Calculated properties

- In2S3 (space group R-3c), +1% biaxial strain in the (10-10) plane, other dimensions held: r2SCAN strain energy Es 2.489 meV per atom, average in-plane normal stress (+ tensile, − compressive) 1.736 GPa
- B8 barium monoxide, uniaxial strain ∥ [11̄00]: -2.4%: PBEsol strain energy Es 2.803 meV per atom, tension-positive uniaxial stress -1.744 GPa
- ZnO2 (space group Pa-3), -4.5% biaxial strain in the (001) plane: r2SCAN (remark: doubtful: two programs disagree under PBEsol) strain energy Es 38.50 meV per atom
- titanium orthosilicate (TiSiO₄) (space group I4̄), +1.5% (001) biaxial strain: r2SCAN strain energy Es 2.458 meV per atom, average in-plane normal stress (+ tensile, − compressive) 1.327 GPa